Calculated properties

compound  space group  theory  calculated density [g/cm^3]  ⟨d_NN⟩ [angstrom]  cell length a [angstrom]  unit-cell edge length c [angstrom]  ⟨d_NN⟩ (Zn site, 9-fold coordination) [angstrom]
RuZn2Al6  P-62m, no. 189  r2SCAN meta-GGA  4.797  2.580  7.166  3.065  2.694